Relaxed structures from a DFT study of Zr on Mg's site in MgO (Fm-3m)

They can include metastable forms and reference structures, such as a clean host or a free molecule. Learned potentials proposed many of the starting structures, and made any amorphous part.

A periodic cell (Mg79O80Zr, net moment 2 μB), relaxed in HSE06:
160
Lattice="4.2038 8.4076 -8.4076 8.4076 8.4076 4.2038 8.4076 -8.4076 4.2038" pbc="T T T"
Mg 4.203 6.298 -6.278
O 6.306 6.305 -6.305
Mg 8.412 6.307 -6.301
Mg 6.312 8.408 -6.277
O 8.417 8.408 -6.293
Mg 8.412 10.508 -6.301
O 8.396 2.11 -4.206
Mg 10.472 2.14 -4.205
O 2.102 4.204 -4.204
Mg 4.203 4.2 -4.197
O 6.305 4.204 -4.203
Mg 8.399 4.21 -4.205
O 10.501 4.215 -4.205
O 4.202 6.289 -4.182
Mg 6.303 6.306 -4.196
O 8.406 6.305 -4.203
Mg 10.507 6.308 -4.204
O 6.319 8.408 -4.182
Mg 8.41 8.408 -4.198
O 10.512 8.408 -4.201
O 8.406 10.51 -4.203
Mg 10.507 10.507 -4.204
O 10.5 12.601 -4.205
Mg 6.306 0 -2.102
O 8.397 0 -2.093
Mg 10.501 0 -2.074
O 2.103 2.102 -2.101
Mg 4.208 2.1 -2.104
O 6.306 2.102 -2.102
Mg 8.403 2.1 -2.1
O 10.508 2.102 -2.103
Mg 12.611 2.109 -2.074
O 14.713 2.103 -2.101
O 4.204 4.199 -2.098
Mg 6.306 4.202 -2.102
O 8.408 4.199 -2.106
Mg 10.511 4.207 -2.099
O 12.611 4.213 -2.092
Mg 14.712 4.208 -2.099
O 6.306 6.302 -2.102
Mg 8.409 6.299 -2.107
O 10.512 6.305 -2.106
Mg 12.612 6.308 -2.099
O 14.712 6.307 -2.103
Mg 6.306 8.408 -2.102
O 8.413 8.408 -2.109
Mg 10.517 8.408 -2.107
O 12.617 8.408 -2.106
Mg 14.712 8.408 -2.108
Mg 8.409 10.516 -2.107
O 10.512 10.51 -2.106
Mg 12.612 10.508 -2.099
O 14.712 10.509 -2.103
Mg 10.511 12.608 -2.099
O 12.611 12.602 -2.092
Mg 14.712 12.607 -2.099
O 12.61 0 -1.927
Mg 6.309 -2.105 0.001
O 8.406 -2.101 -0.001
Mg 10.508 -2.102 0.007
Zr 0 0 0
O 2.209 0 0.001
Mg 4.232 0 0.002
O 6.307 0 0.003
Mg 8.402 0 0.005
O 10.491 0 0.022
Mg 12.608 0 0.048
Mg 2.14 2.14 0.001
O 4.215 2.11 0.002
Mg 6.309 2.105 0.001
O 8.406 2.101 -0.001
Mg 10.508 2.102 0.007
O 12.61 2.118 0.022
Mg 14.711 2.102 0.007
Mg 4.212 4.21 0.001
O 6.307 4.204 -0.001
Mg 8.409 4.2 -0.006
O 10.509 4.204 0
Mg 12.61 4.208 0.006
O 14.712 4.203 0.001
Mg 16.807 4.197 -0.001
Mg 6.308 6.306 -0.007
O 8.409 6.289 -0.022
Mg 10.511 6.306 -0.007
O 12.613 6.306 0.001
Mg 14.71 6.303 -0.001
O 16.804 6.298 -0.002
Mg 18.879 6.268 -0.001
Mg 8.411 8.408 -0.048
O 10.528 8.408 -0.022
Mg 12.617 8.408 -0.005
O 14.712 8.408 -0.003
Mg 16.787 8.408 -0.002
O 18.81 8.407 -0.001
Mg 10.511 10.509 -0.007
O 12.613 10.509 0.001
Mg 14.71 10.513 -0.001
O 8.409 8.407 1.927
O 4.204 -4.204 2.102
Mg 6.307 -4.199 2.099
O 8.408 -4.194 2.092
Mg 10.508 -4.2 2.099
O 6.307 -2.101 2.103
Mg 8.407 -2.1 2.099
O 10.507 -2.102 2.106
Mg 12.61 -2.109 2.107
Mg 6.307 0 2.108
O 8.402 0 2.106
Mg 10.502 0 2.107
O 12.606 0 2.109
O 6.307 2.101 2.103
Mg 8.407 2.1 2.099
O 10.507 2.102 2.106
Mg 12.61 2.109 2.107
O 14.713 2.106 2.102
O 4.204 4.204 2.102
Mg 6.307 4.199 2.099
O 8.408 4.194 2.092
Mg 10.508 4.2 2.099
O 12.611 4.209 2.106
Mg 14.713 4.205 2.102
O 16.815 4.209 2.098
O 6.306 6.305 2.101
Mg 8.408 6.298 2.074
O 10.511 6.305 2.103
Mg 12.616 6.308 2.1
O 14.713 6.306 2.102
Mg 16.811 6.308 2.104
O 18.916 6.306 2.101
Mg 10.518 8.408 2.074
O 12.622 8.408 2.093
O 8.408 -6.199 4.204
Mg 8.408 -4.176 4.204
O 10.519 -4.193 4.205
O 8.408 -2.098 4.204
Mg 10.512 -2.099 4.204
O 12.613 -2.102 4.203
Mg 8.408 0 4.204
O 10.507 0 4.201
Mg 12.609 0 4.198
O 14.7 0 4.182
O 8.408 2.098 4.204
Mg 10.512 2.099 4.204
O 12.613 2.103 4.203
Mg 14.716 2.102 4.196
O 16.817 2.118 4.182
Mg 8.408 4.176 4.204
O 10.518 4.193 4.205
Mg 12.62 4.197 4.205
O 14.714 4.203 4.203
Mg 16.816 4.208 4.197
O 8.408 6.199 4.204
Mg 10.547 6.268 4.205
O 12.623 6.298 4.206
Mg 12.607 -2.101 6.301
O 12.602 0 6.293
Mg 14.707 0 6.277
Mg 12.607 2.101 6.301
O 14.713 2.103 6.305
Mg 16.816 2.11 6.278

A periodic cell (Mg79O80Zr, charge +1, net moment 1 μB), relaxed in HSE06:
160
Lattice="4.2038 8.4076 -8.4076 8.4076 8.4076 4.2038 8.4076 -8.4076 4.2038" pbc="T T T"
O 6.3 6.311 -6.311
Mg 8.419 6.305 -6.299
Mg 6.343 8.408 -6.268
O 8.418 8.408 -6.297
Mg 8.419 10.51 -6.299
Mg 4.203 6.265 -6.239
O 8.394 2.107 -4.206
Mg 10.443 2.143 -4.205
O 2.102 4.204 -4.204
Mg 4.204 4.195 -4.192
O 6.302 4.207 -4.205
Mg 8.396 4.212 -4.204
O 10.511 4.201 -4.205
O 4.202 6.3 -4.19
Mg 6.31 6.305 -4.192
O 8.408 6.304 -4.204
Mg 10.51 6.309 -4.203
O 6.311 8.408 -4.194
Mg 8.417 8.408 -4.195
O 10.512 8.408 -4.202
O 8.408 10.511 -4.204
Mg 10.51 10.506 -4.203
O 10.511 12.614 -4.205
Mg 6.306 0 -2.102
O 8.398 0 -2.096
Mg 10.472 0 -2.065
O 2.097 2.097 -2.096
Mg 4.215 2.103 -2.106
O 6.306 2.103 -2.102
Mg 8.396 2.103 -2.098
O 10.515 2.097 -2.108
O 14.707 2.097 -2.107
O 4.203 4.2 -2.098
Mg 6.306 4.204 -2.102
O 8.409 4.2 -2.106
Mg 10.506 4.21 -2.099
O 12.61 4.201 -2.104
Mg 14.716 4.21 -2.098
O 6.306 6.304 -2.102
Mg 8.409 6.303 -2.107
O 10.512 6.303 -2.105
Mg 12.612 6.309 -2.103
O 14.71 6.303 -2.104
Mg 6.306 8.408 -2.102
O 8.411 8.408 -2.106
Mg 10.516 8.408 -2.107
O 12.613 8.408 -2.105
Mg 14.708 8.408 -2.109
Mg 8.409 10.512 -2.107
O 10.512 10.512 -2.105
Mg 12.612 10.506 -2.103
O 14.71 10.512 -2.104
Mg 10.505 12.605 -2.099
O 12.61 12.614 -2.104
Mg 14.716 12.605 -2.098
O 12.61 0 -2.019
Mg 12.611 2.143 -2.035
Mg 6.311 -2.105 0.002
O 8.408 -2.103 0
Mg 10.502 -2.103 0.012
Zr 0 0 0
O 2.185 0 0.001
Mg 4.241 0 0.003
O 6.31 0 0.003
Mg 8.399 0 0.009
O 10.501 0 0.011
Mg 12.609 0 0.037
Mg 2.168 2.143 0.001
O 4.218 2.107 0.002
Mg 6.311 2.105 0.002
O 8.408 2.103 0
Mg 10.502 2.103 0.012
O 12.609 2.107 0.014
Mg 14.717 2.103 0.011
Mg 4.215 4.212 0
O 6.31 4.207 0.001
Mg 8.408 4.195 -0.011
O 10.51 4.204 0
Mg 12.611 4.212 0.011
O 14.709 4.2 -0.001
Mg 16.804 4.195 0
Mg 6.302 6.305 -0.011
O 8.41 6.3 -0.014
Mg 10.517 6.305 -0.012
O 12.611 6.304 0
Mg 14.708 6.303 -0.002
O 16.801 6.3 -0.002
Mg 18.851 6.265 -0.001
Mg 8.41 8.408 -0.037
O 10.518 8.408 -0.011
Mg 12.62 8.408 -0.009
O 14.71 8.408 -0.003
Mg 16.778 8.408 -0.003
O 18.834 8.408 -0.001
Mg 10.517 10.51 -0.012
O 12.611 10.511 0
Mg 14.708 10.512 -0.002
Mg 8.408 6.265 2.035
O 8.409 8.408 2.019
O 4.204 -4.204 2.102
Mg 6.303 -4.198 2.098
O 8.409 -4.207 2.104
Mg 10.514 -4.198 2.099
O 6.309 -2.104 2.104
Mg 8.407 -2.099 2.103
O 10.507 -2.104 2.105
Mg 12.61 -2.105 2.107
Mg 6.311 0 2.109
O 8.406 0 2.105
Mg 10.503 0 2.107
O 12.608 0 2.106
O 6.309 2.104 2.104
Mg 8.407 2.099 2.103
O 10.507 2.104 2.105
Mg 12.61 2.105 2.107
O 14.713 2.103 2.102
O 4.204 4.204 2.102
Mg 6.303 4.198 2.098
O 8.409 4.207 2.104
Mg 10.514 4.198 2.099
O 12.61 4.207 2.106
Mg 14.713 4.204 2.102
O 16.816 4.207 2.098
O 6.312 6.311 2.107
O 10.504 6.311 2.108
Mg 12.623 6.305 2.098
O 14.713 6.304 2.102
Mg 16.804 6.305 2.106
O 18.922 6.311 2.096
Mg 10.547 8.408 2.065
O 12.622 8.408 2.096
O 8.408 -6.307 4.204
Mg 8.408 -4.177 4.204
O 10.508 -4.207 4.205
O 8.408 -2.103 4.204
Mg 10.509 -2.099 4.203
O 12.611 -2.103 4.204
Mg 8.408 0 4.204
O 10.507 0 4.202
Mg 12.602 0 4.195
O 14.708 0 4.194
O 8.408 2.103 4.204
Mg 10.509 2.099 4.203
O 12.611 2.103 4.204
Mg 14.709 2.103 4.192
O 16.817 2.107 4.19
Mg 8.408 4.177 4.204
O 10.508 4.207 4.205
Mg 12.623 4.195 4.204
O 14.717 4.2 4.205
Mg 16.816 4.212 4.192
O 8.408 6.307 4.204
Mg 10.576 6.265 4.205
O 12.625 6.3 4.206
Mg 16.816 2.143 6.239
Mg 12.6 -2.103 6.299
O 12.601 0 6.297
Mg 14.676 0 6.268
Mg 12.6 2.103 6.299
O 14.719 2.097 6.311

A periodic cell (Mg79O80Zr, charge +2), relaxed in HSE06:
160
Lattice="4.2038 8.4076 -8.4076 8.4076 8.4076 4.2038 8.4076 -8.4076 4.2038" pbc="T T T"
O 6.293 6.317 -6.318
Mg 4.203 6.237 -6.238
Mg 6.373 8.408 -6.238
O 8.406 2.097 -4.205
Mg 10.442 2.17 -4.205
O 2.102 4.204 -4.204
Mg 4.204 4.191 -4.191
O 6.302 4.206 -4.206
Mg 8.395 4.217 -4.204
O 10.514 4.206 -4.205
O 4.203 6.31 -4.202
Mg 6.31 6.3 -4.19
O 8.404 6.308 -4.208
Mg 10.509 6.314 -4.204
O 6.298 8.408 -4.203
Mg 8.421 8.408 -4.192
O 10.509 8.408 -4.205
O 8.404 10.507 -4.208
Mg 10.509 10.501 -4.204
O 10.514 12.609 -4.205
Mg 6.306 0 -2.102
O 8.407 0 -2.109
O 12.611 0 -2.125
O 2.09 2.09 -2.089
Mg 4.217 2.107 -2.106
O 6.306 2.102 -2.102
Mg 8.394 2.107 -2.098
O 10.522 2.09 -2.115
O 14.7 2.09 -2.114
O 4.202 4.202 -2.098
Mg 6.306 4.204 -2.102
O 8.41 4.202 -2.106
Mg 10.503 4.218 -2.098
O 12.61 4.206 -2.107
Mg 14.717 4.218 -2.096
O 6.306 6.306 -2.102
Mg 8.408 6.304 -2.108
O 10.508 6.306 -2.103
Mg 12.611 6.314 -2.102
O 14.712 6.306 -2.101
Mg 6.306 8.408 -2.102
O 8.407 8.408 -2.107
Mg 10.515 8.408 -2.109
O 12.61 8.408 -2.101
Mg 14.706 8.408 -2.107
O 16.815 8.408 -2.096
Mg 8.408 10.511 -2.108
O 10.508 10.509 -2.103
Mg 12.611 10.501 -2.102
O 14.712 10.509 -2.101
Mg 10.503 12.597 -2.098
O 12.61 12.609 -2.107
Mg 14.717 12.597 -2.096
Mg 10.442 0 -2.035
Mg 12.611 2.17 -2.035
Mg 6.312 -2.104 0
O 8.412 -2.1 -0.004
Mg 10.503 -2.107 0.013
Zr 0 0 0
O 2.079 0 0
Mg 4.25 0 0.002
O 6.311 0 -0.001
Mg 8.396 0 0.013
O 10.516 0 0
Mg 12.61 0 0.046
O 4.206 2.097 0.001
Mg 6.312 2.103 0
O 8.412 2.1 -0.004
Mg 10.503 2.107 0.013
O 12.61 2.097 0.002
Mg 14.718 2.108 0.013
Mg 2.169 2.17 0.001
Mg 4.217 4.217 0
O 6.31 4.206 0.002
Mg 8.408 4.191 -0.013
O 10.51 4.204 0
Mg 12.611 4.217 0.013
O 14.709 4.202 -0.002
Mg 16.802 4.191 0
Mg 18.85 6.237 -0.001
Mg 6.302 6.3 -0.013
O 8.409 6.31 -0.002
Mg 10.516 6.301 -0.013
O 12.607 6.308 0.003
Mg 14.707 6.304 -0.001
O 16.813 6.31 -0.001
Mg 8.409 8.408 -0.046
O 10.503 8.408 -0.001
Mg 12.623 8.408 -0.014
O 14.708 8.408 0.001
Mg 16.769 8.408 -0.002
O 18.94 8.408 -0.001
Mg 10.516 10.514 -0.013
O 12.607 10.507 0.003
Mg 14.707 10.511 -0.001
Mg 8.408 6.237 2.034
Mg 10.577 8.408 2.035
O 4.204 -4.204 2.102
Mg 6.302 -4.19 2.096
O 8.409 -4.202 2.107
Mg 10.516 -4.19 2.098
Mg 4.217 -2.107 2.108
O 6.307 -2.101 2.101
Mg 8.408 -2.093 2.102
O 10.511 -2.101 2.103
Mg 12.611 -2.104 2.108
O 4.204 0 2.096
Mg 6.313 0 2.107
O 8.409 0 2.101
Mg 10.504 0 2.109
O 12.612 0 2.107
Mg 4.217 2.107 2.108
O 6.307 2.101 2.101
Mg 8.408 2.093 2.102
O 10.511 2.101 2.103
Mg 12.611 2.103 2.108
O 14.713 2.102 2.102
O 4.204 4.204 2.102
Mg 6.302 4.19 2.096
O 8.409 4.202 2.107
Mg 10.516 4.19 2.098
O 12.609 4.206 2.106
Mg 14.713 4.204 2.102
O 16.817 4.206 2.098
O 6.319 6.317 2.114
O 10.497 6.317 2.115
Mg 12.625 6.3 2.098
O 14.713 6.306 2.102
Mg 16.802 6.3 2.106
O 18.929 6.317 2.089
O 8.408 8.408 2.125
O 12.612 8.408 2.109
O 8.408 -6.328 4.204
Mg 8.408 -4.156 4.204
O 10.505 -4.202 4.205
O 8.408 -2.097 4.204
Mg 10.51 -2.093 4.204
O 12.615 -2.1 4.208
Mg 8.408 0 4.204
O 10.51 0 4.205
Mg 12.598 0 4.192
O 14.721 0 4.203
O 8.408 2.097 4.204
Mg 10.51 2.093 4.204
O 12.615 2.1 4.208
Mg 14.709 2.108 4.19
O 16.816 2.097 4.202
Mg 8.408 4.156 4.204
O 10.505 4.202 4.205
Mg 12.624 4.191 4.204
O 14.717 4.202 4.206
Mg 16.815 4.217 4.191
Mg 10.577 6.237 4.204
O 8.408 6.328 4.204
O 12.613 6.31 4.205
Mg 14.646 0 6.238
Mg 16.816 2.17 6.238
Mg 12.598 -2.107 6.299
Mg 12.598 2.107 6.299
O 14.726 2.09 6.318

A periodic cell (Mg79O80Zr, charge +2), relaxed in HSE06:
160
Lattice="4.2038 8.4076 -8.4076 8.4076 8.4076 4.2038 8.4076 -8.4076 4.2038" pbc="T T T"
O 6.293 6.317 -6.319
Mg 4.204 6.238 -6.239
Mg 6.373 8.408 -6.239
O 8.406 2.097 -4.206
Mg 10.443 2.17 -4.205
O 2.102 4.204 -4.205
Mg 4.204 4.191 -4.192
O 6.302 4.206 -4.207
Mg 8.395 4.217 -4.205
O 10.515 4.206 -4.206
O 4.203 6.31 -4.203
Mg 6.31 6.3 -4.191
O 8.405 6.308 -4.209
Mg 10.51 6.315 -4.205
O 6.299 8.408 -4.204
Mg 8.422 8.408 -4.193
O 10.509 8.408 -4.206
O 8.405 10.507 -4.209
Mg 10.51 10.501 -4.205
O 10.515 12.609 -4.206
Mg 6.306 0 -2.103
O 8.408 0 -2.11
O 12.611 0 -2.126
O 2.09 2.09 -2.09
Mg 4.218 2.108 -2.107
O 6.306 2.102 -2.103
Mg 8.395 2.108 -2.099
O 10.522 2.09 -2.116
O 14.701 2.09 -2.115
O 4.202 4.202 -2.099
Mg 6.306 4.204 -2.103
O 8.41 4.202 -2.107
Mg 10.504 4.218 -2.099
O 12.611 4.206 -2.108
Mg 14.718 4.218 -2.097
O 6.306 6.306 -2.103
Mg 8.409 6.304 -2.109
O 10.509 6.307 -2.104
Mg 12.612 6.315 -2.103
O 14.712 6.307 -2.102
Mg 6.306 8.408 -2.103
O 8.407 8.408 -2.108
Mg 10.515 8.408 -2.11
O 12.61 8.408 -2.102
Mg 14.706 8.408 -2.108
O 16.815 8.408 -2.097
Mg 8.409 10.511 -2.109
O 10.509 10.509 -2.104
Mg 12.612 10.501 -2.103
O 14.713 10.509 -2.102
Mg 10.504 12.597 -2.099
O 12.611 12.609 -2.108
Mg 14.718 12.597 -2.097
Mg 10.443 0 -2.036
Mg 12.611 2.17 -2.036
Mg 6.312 -2.104 0
O 8.412 -2.1 -0.004
Mg 10.503 -2.107 0.012
Zr 0.001 0 -0.001
O 2.08 0 0
Mg 4.25 0 0.001
O 6.311 0 -0.002
Mg 8.396 0 0.012
O 10.516 0 0
Mg 12.61 0 0.045
O 4.206 2.097 0
Mg 6.313 2.104 0
O 8.412 2.1 -0.004
Mg 10.503 2.107 0.012
O 12.611 2.097 0.001
Mg 14.718 2.108 0.012
Mg 2.17 2.17 0
Mg 4.217 4.217 -0.001
O 6.31 4.206 0.001
Mg 8.408 4.191 -0.014
O 10.51 4.204 -0.001
Mg 12.612 4.217 0.012
O 14.71 4.202 -0.003
Mg 16.803 4.191 -0.001
Mg 18.85 6.237 -0.002
Mg 6.302 6.3 -0.014
O 8.409 6.31 -0.003
Mg 10.517 6.301 -0.014
O 12.608 6.308 0.003
Mg 14.708 6.304 -0.002
O 16.814 6.31 -0.002
Mg 8.41 8.408 -0.047
O 10.504 8.408 -0.002
Mg 12.624 8.408 -0.014
O 14.709 8.408 0
Mg 16.77 8.408 -0.003
O 18.94 8.408 -0.002
Mg 10.517 10.514 -0.014
O 12.608 10.507 0.003
Mg 14.708 10.511 -0.002
Mg 8.409 6.237 2.034
Mg 10.578 8.408 2.034
O 4.204 -4.204 2.101
Mg 6.302 -4.19 2.095
O 8.409 -4.201 2.106
Mg 10.516 -4.19 2.097
Mg 4.218 -2.107 2.108
O 6.307 -2.101 2.1
Mg 8.408 -2.093 2.101
O 10.511 -2.101 2.102
Mg 12.611 -2.103 2.107
O 4.205 0 2.095
Mg 6.314 0 2.106
O 8.41 0 2.1
Mg 10.505 0 2.108
O 12.613 0 2.106
Mg 4.218 2.107 2.108
O 6.307 2.101 2.1
Mg 8.408 2.093 2.101
O 10.511 2.101 2.102
Mg 12.611 2.104 2.107
O 14.714 2.102 2.101
O 4.204 4.204 2.101
Mg 6.302 4.19 2.095
O 8.409 4.202 2.106
Mg 10.516 4.19 2.097
O 12.61 4.206 2.105
Mg 14.714 4.204 2.101
O 16.818 4.206 2.097
O 6.319 6.317 2.113
O 10.498 6.317 2.114
Mg 12.625 6.3 2.097
O 14.714 6.306 2.101
Mg 16.802 6.3 2.105
O 18.93 6.317 2.088
O 8.408 8.408 2.124
O 12.612 8.408 2.108
O 8.408 -6.328 4.203
Mg 8.408 -4.155 4.203
O 10.505 -4.202 4.204
O 8.408 -2.096 4.203
Mg 10.51 -2.093 4.203
O 12.615 -2.1 4.207
Mg 8.408 0 4.203
O 10.511 0 4.204
Mg 12.598 0 4.191
O 14.721 0 4.202
O 8.408 2.097 4.203
Mg 10.51 2.093 4.203
O 12.615 2.1 4.207
Mg 14.71 2.108 4.189
O 16.817 2.097 4.201
Mg 8.408 4.156 4.203
O 10.505 4.202 4.204
Mg 12.625 4.191 4.203
O 14.718 4.202 4.205
Mg 16.816 4.217 4.19
Mg 10.577 6.237 4.204
O 8.408 6.328 4.203
O 12.614 6.31 4.204
Mg 14.647 0 6.237
Mg 16.816 2.17 6.237
Mg 12.598 -2.107 6.298
Mg 12.599 2.107 6.298
O 14.727 2.09 6.317

A periodic cell (Mg79O80Zr, charge +1, net moment 1 μB), relaxed in HSE06:
160
Lattice="4.2038 8.4076 -8.4076 8.4076 8.4076 4.2038 8.4076 -8.4076 4.2038" pbc="T T T"
O 6.3 6.311 -6.312
Mg 6.343 8.408 -6.269
O 8.419 8.408 -6.298
Mg 4.203 6.265 -6.24
O 8.394 2.107 -4.207
Mg 10.444 2.143 -4.206
O 2.102 4.204 -4.205
Mg 4.204 4.195 -4.193
O 6.302 4.207 -4.206
Mg 8.397 4.212 -4.205
O 10.512 4.201 -4.206
O 4.202 6.3 -4.191
Mg 6.31 6.305 -4.193
O 8.408 6.304 -4.205
Mg 10.511 6.309 -4.204
O 6.312 8.408 -4.195
Mg 8.417 8.408 -4.196
O 10.513 8.408 -4.203
O 8.408 10.511 -4.205
Mg 10.511 10.506 -4.204
O 10.512 12.614 -4.206
Mg 6.306 0 -2.103
O 8.398 0 -2.097
Mg 10.472 0 -2.066
O 2.097 2.097 -2.097
Mg 4.216 2.103 -2.107
O 6.306 2.103 -2.103
Mg 8.397 2.103 -2.099
O 10.515 2.097 -2.109
O 14.708 2.097 -2.108
O 4.203 4.2 -2.099
Mg 6.306 4.204 -2.103
O 8.409 4.2 -2.107
Mg 10.506 4.21 -2.1
O 12.611 4.201 -2.105
Mg 14.716 4.21 -2.099
O 6.306 6.304 -2.103
Mg 8.41 6.303 -2.108
O 10.512 6.303 -2.106
Mg 12.613 6.309 -2.104
O 14.711 6.303 -2.105
Mg 6.306 8.408 -2.103
O 8.411 8.408 -2.107
Mg 10.517 8.408 -2.108
O 12.614 8.408 -2.106
Mg 14.708 8.408 -2.11
Mg 8.41 10.512 -2.108
O 10.512 10.512 -2.106
Mg 12.613 10.506 -2.104
O 14.711 10.512 -2.105
Mg 10.506 12.605 -2.1
O 12.611 12.614 -2.105
Mg 14.716 12.605 -2.099
O 12.611 0 -2.02
Mg 12.611 2.143 -2.036
Mg 6.312 -2.105 0.001
O 8.409 -2.103 -0.001
Mg 10.503 -2.103 0.011
Zr 0.001 0 -0.001
O 2.186 0 0
Mg 4.242 0 0.002
O 6.31 0 0.002
Mg 8.4 0 0.008
O 10.501 0 0.01
Mg 12.609 0 0.036
Mg 2.169 2.143 0
O 4.218 2.107 0.001
Mg 6.312 2.105 0.001
O 8.409 2.103 -0.001
Mg 10.503 2.103 0.011
O 12.61 2.107 0.013
Mg 14.718 2.103 0.01
Mg 4.216 4.212 -0.001
O 6.31 4.207 0
Mg 8.408 4.195 -0.013
O 10.51 4.204 -0.001
Mg 12.612 4.212 0.01
O 14.71 4.2 -0.002
Mg 16.804 4.195 -0.001
Mg 6.302 6.305 -0.012
O 8.41 6.3 -0.015
Mg 10.517 6.305 -0.013
O 12.611 6.304 -0.001
Mg 14.709 6.303 -0.003
O 16.802 6.3 -0.003
Mg 18.851 6.265 -0.002
Mg 8.411 8.408 -0.038
O 10.519 8.408 -0.012
Mg 12.62 8.408 -0.01
O 14.71 8.408 -0.004
Mg 16.779 8.408 -0.004
O 18.834 8.408 -0.002
Mg 10.517 10.51 -0.013
O 12.611 10.511 -0.001
Mg 14.709 10.513 -0.003
Mg 8.409 6.265 2.034
O 8.409 8.408 2.018
O 4.204 -4.204 2.101
Mg 6.304 -4.198 2.097
O 8.409 -4.207 2.103
Mg 10.514 -4.198 2.098
Mg 4.216 -2.103 2.108
O 6.31 -2.104 2.103
Mg 8.407 -2.099 2.102
O 10.508 -2.104 2.104
Mg 12.61 -2.105 2.106
Mg 6.312 0 2.108
O 8.406 0 2.104
Mg 10.503 0 2.106
O 12.609 0 2.105
Mg 4.216 2.103 2.108
O 6.31 2.104 2.103
Mg 8.407 2.099 2.102
O 10.508 2.104 2.104
Mg 12.61 2.105 2.106
O 14.714 2.103 2.101
O 4.204 4.204 2.101
Mg 6.304 4.198 2.097
O 8.409 4.207 2.103
Mg 10.514 4.198 2.098
O 12.611 4.207 2.105
Mg 14.714 4.204 2.101
O 16.817 4.207 2.097
O 6.312 6.311 2.106
O 10.505 6.311 2.107
Mg 12.623 6.305 2.097
O 14.714 6.304 2.101
Mg 16.804 6.305 2.105
O 18.923 6.311 2.095
Mg 10.548 8.408 2.064
O 12.622 8.408 2.095
O 8.408 -6.307 4.203
Mg 8.408 -4.177 4.203
O 10.508 -4.207 4.204
O 8.408 -2.103 4.203
Mg 10.509 -2.099 4.202
O 12.612 -2.103 4.203
Mg 8.408 0 4.203
O 10.507 0 4.201
Mg 12.603 0 4.194
O 14.708 0 4.193
O 8.408 2.103 4.203
Mg 10.509 2.099 4.202
O 12.612 2.103 4.203
Mg 14.71 2.103 4.191
O 16.818 2.107 4.189
Mg 8.408 4.177 4.203
O 10.508 4.207 4.204
Mg 12.623 4.195 4.203
O 14.718 4.2 4.204
Mg 16.816 4.212 4.191
O 8.408 6.307 4.203
Mg 10.577 6.265 4.204
O 12.626 6.3 4.205
Mg 16.817 2.143 6.238
Mg 12.6 -2.103 6.298
O 12.601 0 6.296
Mg 14.677 0 6.267
Mg 12.6 2.103 6.298
O 14.72 2.097 6.31
